## LaNiZn [P4/nmm, No. 129]
PBEsol results
remark: without LO-TO splitting
top optical phonon: 187 cm-1

## GeNi2Sb [P-6m2, No. 187]
PBEsol results
remark: without LO-TO splitting
top optical phonon: 304 cm-1

## Be2MgS2Se [Cc, No. 9], +2.4% uniaxial strain along [001], other dimensions held
SG4 results
remark: without LO-TO splitting
top optical phonon: 555 cm-1

## Ag2RuZr [I4/mmm, No. 139]
SevenNet-l3i5 (machine-learned potential) results
remark: without LO-TO splitting
top optical phonon: 180 cm-1